HSE06 hybrid DFT run on MnAuAg [I4mm, No. 107], (100) slab, film 8.3 angstroms in thickness finished: calculated Eg = 0.00 eV